LDA (VWN) run on TaNbNi6 (Cmmm) (remark: doubtful: it includes the strain energy of another functional's geometry) finished: mixing energy relative to TaNi3 and NbNi3 in the I4/mmm structure = 0.185 meV per atom